[r2SCAN+rVV10] C18H26K2N2O4S4 (space group #2): effective mass of electrons in the layer plane = 3.4 mₑ, DOS effective mass md* of the conduction band = 5.9 mₑ, effective DOS Nc (T = 300 K) = 3.6e+20 cm^-3, spacing of the two lowest CBs = 0.04 eV, effective mass (holes) = 15 mₑ, hole density-of-states effective mass = 10 mₑ
[r2SCAN+U+rVV10] NiTeI2 (space group P21/m): effective mass of electrons in the layer plane = 1.5 mₑ, DOS effective mass md* of the conduction band = 1.0 mₑ, effective DOS Nc (T = 300 K) = 2.7e+19 cm^-3, energy distance to the next-lowest conduction band with the same spin orientation = 0.16 eV, effective mass (holes) = 0.57 mₑ, hole eff. mass (in-plane) = 0.43 mₑ
[r2SCAN+rVV10] ZnAu2F8 (space group #12): effective mass of electrons in the layer plane = 0.85 mₑ, DOS effective mass md* of the conduction band = 2.6 mₑ, effective DOS Nc (T = 300 K) = 1.1e+20 cm^-3, spacing of the two lowest CBs = 0.07 eV, effective mass (holes) = 3.4 mₑ, hole eff. mass (in-plane) = 13 mₑ
[r2SCAN+rVV10] Tl2IF5 (space group #2): effective mass of electrons in the layer plane = 0.70 mₑ, DOS effective mass md* of the conduction band = 0.99 mₑ, effective DOS Nc (T = 300 K) = 2.5e+19 cm^-3, spacing of the two lowest CBs = 1.25 eV, effective mass (holes) = 1.1 mₑ, hole eff. mass (in-plane) = 0.94 mₑ
[r2SCAN+rVV10] SrPb2O2Br2 (space group #12): effective mass of electrons in the layer plane = 0.47 mₑ, DOS effective mass md* of the conduction band = 0.86 mₑ, effective DOS Nc (T = 300 K) = 2e+19 cm^-3, spacing of the two lowest CBs = 0.22 eV, effective mass (holes) = 4.7 mₑ, hole eff. mass (in-plane) = 8.7 mₑ
[r2SCAN+rVV10] monoclinic Pb3(PO4)2 (space group C2/c): effective mass of electrons in the layer plane = 0.78 mₑ, DOS effective mass md* of the conduction band = 1.6 mₑ, effective DOS Nc (T = 300 K) = 5.1e+19 cm^-3, spacing of the two lowest CBs = 0.04 eV, effective mass (holes) = 2.2 mₑ, hole eff. mass (in-plane) = 2.1 mₑ
[r2SCAN+rVV10] silicon monotelluride (SiTe) (space group #36): effective mass of electrons in the layer plane = 0.23 mₑ, DOS effective mass md* of the conduction band = 0.53 mₑ, effective DOS Nc (T = 300 K) = 9.8e+18 cm^-3, spacing of the two lowest CBs = 0.91 eV, effective mass (holes) = 0.66 mₑ, hole eff. mass (in-plane) = 0.54 mₑ
[r2SCAN+rVV10] lithium hydrogen sulfate (LiHSO4) (space group #14): effective mass of electrons in the layer plane = 0.60 mₑ, DOS effective mass md* of the conduction band = 0.60 mₑ, effective DOS Nc (T = 300 K) = 1.2e+19 cm^-3, spacing of the two lowest CBs = 1.28 eV, effective mass (holes) = 10 mₑ, hole eff. mass (in-plane) = 17 mₑ
[r2SCAN+rVV10] ThS3 (space group P21/m): effective mass of electrons in the layer plane = 0.62 mₑ, DOS effective mass md* of the conduction band = 2.0 mₑ, effective DOS Nc (T = 300 K) = 6.9e+19 cm^-3, spacing of the two lowest CBs = 0.21 eV, effective mass (holes) = 1.6 mₑ, hole eff. mass (in-plane) = 1.1 mₑ
[r2SCAN+rVV10] CdIBr2 (space group #2): effective mass of electrons in the layer plane = 0.61 mₑ, DOS effective mass md* of the conduction band = 1.8 mₑ, effective DOS Nc (T = 300 K) = 6.3e+19 cm^-3, spacing of the two lowest CBs = 2.20 eV, effective mass (holes) = 2.8 mₑ, hole eff. mass (in-plane) = 1.9 mₑ
[r2SCAN+rVV10] BeSnF4 (space group #11): effective mass of electrons in the layer plane = 0.85 mₑ, DOS effective mass md* of the conduction band = 1.8 mₑ, effective DOS Nc (T = 300 K) = 6e+19 cm^-3, spacing of the two lowest CBs = 0.00 eV, effective mass (holes) = 2.7 mₑ, hole eff. mass (in-plane) = 7.1 mₑ
[r2SCAN+U+rVV10] Hg3VS2F6 (space group #12): effective mass of electrons in the layer plane = 5.6 mₑ, DOS effective mass md* of the conduction band = 4.9 mₑ, effective DOS Nc (T = 300 K) = 2.7e+20 cm^-3, energy distance to the next-lowest conduction band with the same spin orientation = 0.02 eV, energy distance to the bottom of the conduction band of opposite spin = 0.66 eV, effective mass (holes) = 5.0 mₑ
[r2SCAN+rVV10] CdH2Cl2 (space group #12): effective mass of electrons in the layer plane = 0.48 mₑ, DOS effective mass md* of the conduction band = 0.67 mₑ, effective DOS Nc (T = 300 K) = 1.4e+19 cm^-3, spacing of the two lowest CBs = 2.14 eV, effective mass (holes) = 3.8 mₑ, hole eff. mass (in-plane) = 2.6 mₑ
[r2SCAN+rVV10] CrPSeS3 (space group #12): effective mass of electrons in the layer plane = 0.80 mₑ, DOS effective mass md* of the conduction band = 1.5 mₑ, effective DOS Nc (T = 300 K) = 4.5e+19 cm^-3, energy distance to the next-lowest conduction band with the same spin orientation = 0.21 eV, effective mass (holes) = 2.5 mₑ, hole eff. mass (in-plane) = 1.7 mₑ
[r2SCAN+rVV10] GaRhSe3 (space group #11): effective mass of electrons in the layer plane = 0.81 mₑ, DOS effective mass md* of the conduction band = 1.7 mₑ, effective DOS Nc (T = 300 K) = 5.4e+19 cm^-3, spacing of the two lowest CBs = 0.40 eV, effective mass (holes) = 1.2 mₑ, hole eff. mass (in-plane) = 1.5 mₑ
[r2SCAN+rVV10] Pt2GeO6 (space group #12): effective mass of electrons in the layer plane = 0.80 mₑ, DOS effective mass md* of the conduction band = 1.0 mₑ, effective DOS Nc (T = 300 K) = 2.7e+19 cm^-3, spacing of the two lowest CBs = 1.40 eV, effective mass (holes) = 2.4 mₑ, hole eff. mass (in-plane) = 1.7 mₑ